First-principles data

When cubic SrTiO3 (Pm-3m) with Ce on 3.7% of the Ti sites (6.2×10²⁰ cm⁻³) (periodic array of neutral dopants, at the undoped r2SCAN lattice, no spin-orbit coupling) is calculated with LAK on r2SCAN geometries (remark: the same calculation in HSE06 missed its lab check; forms that distort the whole host were lower), the calculated change in the band gap on doping (between the host-like band edges) is 0.054 eV.
When interstitial Fe in luzonite Ga3AlAs4 in P-43m (an ordered alloy) is calculated with r2SCAN with HSE06 band edges (remark: a lower state may be missing; less sure for a partly filled d or f shell), the transition level above valence band (+1/0) is 1.09 eV and the transition level below conduction band (+1/0) is 0.58 eV.
When a single In adatom at a close-packed step of Al(100) is calculated with transition-state theory on RPBE with r2SCAN+rVV10's prefactor (remark: the same calculation in r2SCAN+rVV10 missed its lab check on barriers), the rate per path of hopping along the step's foot (25 °C) is 2.1e+10 s⁻¹ and the rate per path of hopping along the step's foot (100 °C) is 5e+10 s⁻¹.
We ran r2SCAN on F at an interstitial site in Os in P63/mmc (P_F2 = 1 bar, solid solution only, compounds not considered) (remark: not checked against measurements) and found that its log10 of the solubility in F atoms per host atom (100 °C) is -71.7, its log10 of the solubility in F atoms per host atom (400 °C) is -41.8 and its log10 of the solubility in F atoms per host atom (800 °C) is -27.9.
When the Ga vacancy at the Ga core of the vacancy-type Frank partial dislocation in GaAs in F-43m (b = 1/3⟨111⟩, ξ = ⟨110⟩, SF plane (111), best core geometry from the search, supercell length 16.0 Å per defect along the line) is calculated with HSE06 on r2SCAN geometries (remark: the same calculation in r2SCAN missed its lab check in Si; includes the potential of a charged line, which depends on the cell; may include the metastable core's own relaxation), the binding energy to the dislocation (positive if they attract, Fermi level at mid-gap, charge -1 at the core and -2 in the bulk) is 2.90 eV, the binding energy to the dislocation (positive if they attract, charge +1) is 2.87 eV and the binding energy to the dislocation (positive if they attract, charge -1) is 3.18 eV.
When the reaction Ti(Cp)* → Ti(cyclo[CCHCHCHCH])* + H* on Si/Ti-terminated Ti5Si3(0001) is calculated with harmonic transition-state theory on r2SCAN+rVV10//rev-vdW-DF2 (remark: the same calculation in rev-vdW-DF2 missed its lab check on barriers; run without spin, with rev-vdW-DF2's change with spin added), the log10 of the forward rate constant in s⁻¹ (200 °C) is 5.1, the log10 of the forward rate constant in s⁻¹ (300 °C) is 6.4 and the log10 of the forward rate constant in s⁻¹ (400 °C) is 7.3.
When interstitial Si near the interface of HfO2/SiO2 on Si(001) (1.3 Å into the amorphous HfO2 from interface 2, the first interface of SiO2 with HfO2, bonded to 1 Hf + 3 O at charge +2, bonded to 3 O + 1 Si at charge 0, Fermi level at the VBM of Si, against Si) is calculated with HISS (remark: one site in one model; not checked against measurements), the formation energy (charge 0) is 2.84 eV.
When Zn-site Ir in sphalerite (ZnS) is calculated with r2SCAN, the distance from the Ir atom to its nearest neighbour, S (charge -2) is 2.32 Å and the displacement of the Ir atom from the lattice site (charge -2) is 0.53 Å.
When a Ga atom (neighbours O at 1.80, 1.85 and 1.90 Å; H at 1.66 Å; nearest metal Ga at 3.07 Å; 1.66 Å from the defect) at an O vacancy holding one H (charge +1; as H on metal; the missing O was bonded to 1 In and 2 Ga; nearest metals Ga at 1.7 Å, In at 2.2 Å, Ga at 2.4 Å, In at 3.2 Å and Ga at 3.6 Å) in amorphous In-Ga oxide (In:Ga = 1:2) is calculated with LAK ΔSCF on r2SCAN geometries (remark: not checked against measurements; a learned potential made the glass; without the cell's charged background, about 0.2 eV higher per unit of positive charge), the core-level Ga 2p binding-energy shift (relative to its element's mean in the defect-free film) is 0.39 eV.
When the protolysis of V(N(CH3)2)4 by HCOOH in the gas phase, giving V(N(CH3)2)3(HCOO) and HN(CH3)2 is calculated with PBE0-D3(BJ)//ωB97X-D3(BJ) (remark: the same calculation in ωB97M-V missed its lab check on transition metals' reaction enthalpies), the reaction enthalpy at 298 K is -57.1 kJ/mol.
When the reaction Co(iPr-dad)2* → Co(iPr-dad)* + iPr-dad* on Co/Si-terminated CoSi(100) precovered with 15.4 Si per nm² (1.56 nm² cell, iPr-dad: 1,4-diisopropyl-1,4-diazabutadiene) is calculated with r2SCAN+rVV10//rev-vdW-DF2 (remark: the same calculation in rev-vdW-DF2 missed its lab check on clean surfaces' barriers; the surface itself rearranges; an adsorbed state may be short-lived; the barrier may be far too high, as the path may not begin at the reactant's lowest pose; the energy of spin polarization is rev-vdW-DF2's; the layer is metastable; only an estimate, as no saddle converged; the slab's lower magnetic state isn't used), the activation barrier from the adsorbed reactant is 0.39 eV.
When Al-site Co in wurtzite AlN (charge +1, spin 5/2, about C3v symmetry, nucleus: Al with 4 N at 1.89 Å, 4.99 Å from the atom with the most spin) is calculated with HSE06 (remark: the isotropic part lacks core polarization), the principal ²⁷Al hyperfine value (smallest in size) is 0.03 MHz, the principal ²⁷Al hyperfine value (middle in size) is 0.03 MHz and the principal ²⁷Al hyperfine value (largest in size) is 0.52 MHz.
We ran transition-state theory with Eckart tunneling on ωB97M-V//ωB97X-D3(BJ) on the addition channel of the gas-phase WOF4 + H2S reaction leading to W(OH)(SH)F4 (remark: not checked against measurements; may be far slower at low pressure) and found that its log10 of the rate constant in cm³ molecule⁻¹ s⁻¹ (100 °C, high-pressure limit) is -28.5, its log10 of the rate constant in cm³ molecule⁻¹ s⁻¹ (200 °C, high-pressure limit) is -25.4, its log10 of the rate constant in cm³ molecule⁻¹ s⁻¹ (300 °C, high-pressure limit) is -23.2 and its log10 of the rate constant in cm³ molecule⁻¹ s⁻¹ (400 °C, high-pressure limit) is -21.7.
When ZrO2 with the monoclinic P21/c structure and dual cation substitution by Sc (12.5%) and Mo (6.25%) (fully relaxed Zr26Sc4Mo2O64 supercell, one special quasi-random structure) is calculated with r2SCAN+rVV10, the density is 5.662 g/cm³ and the effective polar phonon frequency is 342 cm-1.
When a short-circuited capacitor of orthorhombic Pca2_1 Hf0.5Zr0.5O2(001) with TaN(001) electrodes (8 cation layers, ordered alloy, rock-salt TaN strained to match the film, abrupt interfaces, single domain, polarization referenced to cubic fluorite) is calculated with LDA on r2SCAN+rVV10 geometries (remark: not checked against measurements; the electrode is strained by up to 6.9%), the out-of-plane electric field in the film (negative if it opposes the polarization) is -2.5 MV/cm.
We ran r2SCAN on r2SCAN+rVV10 geometries on an S atom (in SH; bonded to H, and to 2 Zn of the surface) of reacted H2S (split into SH (on Zn) and H (on O)) on bare wurtzite ZnO(10-10) (coverage 0.75 per nm²) (remark: other products may be lower) and found that its Bader charge of S (ground state) is -0.40 e, its Bader charge of S (with the core hole, counting its charge) is -0.26 e and its adsorbate's gain of Bader electrons with the core hole (which overstates the charge transfer) is 0.42.
We ran HISS on O-site S in HfZrO4 in Pc (O site, CN = 2 Hf + 2 Zr, ⟨d⟩ = 2.19 Å, M = 1 μB (q = +5) and 0 μB (q = +4), metastable geometry for q = +5) (remark: it has rearranged away from the named sites; one charge is never the lowest (negative U); an unsure charge correction; a lower structure may be missing; the host also self-traps holes; such values missed their lab check) and found that its vertical photoionization energy (hole release from charge +5) is 1.85 eV.
We ran PBEsol at r2SCAN's lattice on Si on Ga's site next to a vacancy of As in CuAu-I ordered InGaAs2 in P-4m2 (In and Ga in alternate (001) planes (the real alloy is mostly random), charge 0, Cs symmetry, local vibrational mode: the highest of 3) and found that its harmonic wavenumber (64-site cell, one k-point) is 315 cm-1.
When a complex of Cu at an interstitial site and Hf-site Al in m-HfO2 (q = 0) is calculated with r2SCAN (remark: such values missed their lab check, which had only other elements), the initial-state Hf 4f binding-energy shift from the perfect crystal (one atom 3.8 Å from the defect's centre) is 0.07 eV.
When a Mn atom (in C5H5Mn; bonded to 5 C, and to 2 O of the surface) of the adsorbed product of the step O-H* + MnCp2 → O-Mn(C5H5)* + CpH on α-cristobalite SiO2(101) with 4.9 single silanols per nm² (coverage 0.61 per nm²) is calculated with HSE06 ΔSCF on r2SCAN+rVV10 geometries (remark: its lab check passed, but had no case like this; its calibration, in a metal, may not carry over; the product may have lower forms; less sure, as electrons probably drifted into a level that the hole pulls down; about the mean of a spin-split line; less sure for a transition metal in a compound), the core-level Mn 2p3/2 binding energy (from the vacuum level of the adsorbate-free surface, calibrated to one measured line) is 646.57 eV.
We ran r2SCAN on HSE06 geometries on a complex of an Al vacancy defect and Al-site Ca in sapphire (Al2O3) (charge -3, spin 1/2, about C1 symmetry, nucleus: Al with 6 O at 1.83 to 1.97 Å, part of the defect, 3.7 Å from the atom with the most spin) and found that its quadrupole coupling eQVzz/h of ²⁷Al is -6.58 MHz and its net spin on the atom (in its Voronoi cell) is 0.000 electrons.
We ran DD-PBE0 on HSE06 geometries on Ga-site Nb in wurtzite GaN (charge 0, spin 1, about C3v symmetry, nucleus: N with 4 Ga at 1.94 to 1.95 Å, 4.44 Å from the atom with the most spin, mean of 6 alike) and found that its isotropic ¹⁴N hyperfine coupling a is 0.83 MHz, its axial ¹⁴N hyperfine coupling b (A∥ = a + 2b) is 0.10 MHz, its quadrupole coupling eQVzz/h of ¹⁴N is -0.10 MHz and its net spin on the atom (in its Voronoi cell) is 0.003 electrons.
We ran ωB97M-V/SMD//B3LYP-D4 with no outer waters on the aqueous conversion of [Ca(C4H4O6)(OH)(H2O)4]⁻ (distorted octahedral, singlet, ligand bound by 1 carboxyl O, protonated at alcohol O ×2) to [Ca(C4H3O6)(H2O)4]⁻ (capped trigonal prismatic, singlet, ligand bound by 1 alcohol O, 1 alcohol OH and 1 carboxyl O, protonated at coordinated alcohol O) (balanced by liquid water; ligand, in any protonation state: L-tartrate) (remark: not checked against measurements) and found that its standard Gibbs energy change at 25 °C is -2.1 kJ/mol.
When the reaction Mo((CH3)3CN)2(N(CH3)2)2* → Mo((CH3)3CN)2(CH3NCH2)(N(CH3)2)* + H* on Mo(321) precovered with 1.8 (CH3)3CN per nm² (slab cell with a surface area of 1.67 nm²) is calculated with optB88-vdW//rev-vdW-DF2 (remark: the same calculation in rev-vdW-DF2 missed its lab check on clean surfaces' barriers), the energy of the transition state relative to the gas-phase reactant is -3.13 eV.